DFT results

Within Meep, on PBEsol with the gap of HSE06, orthorhombic AuPd₂Sb₂Sc₃Si in No. 44 (gap: HSE06, wavelength: 365, period: 100, width: 30, height: 150) is found to have an extinction ratio of the wire-grid polariser at a wavelength of 365 nm of 38.4 dB and a WGP transmittance at 365 nm of 63 %.
trigonal As₂CuLuZn in No. 156 (temperature: 900, bands: hse06, carriers: electrons, doping: 19) was studied in strained cells' levels (r²SCAN, without spin-orbit coupling), where its deformation potential constant E1 for electrons equals 2.3 eV.
orthorhombic InSbTe in No. 62 (temperature: 600, doping: 19) was studied in r²SCAN's bands with HSE06's correction to the gap (with spin-orbit coupling), where its theoretical signed energy gap Eg including SOC (negative for overlapping bands) equals 0.99 eV.
Within G0W0@r²SCAN (with r²SCAN's spin-orbit coupling added), zinc-blende CdTe in F-43m is found to have a theoretical energy difference between the lowest direct and fundamental quasiparticle gaps (G₀W₀ including spin–orbit coupling) of 0.00 eV.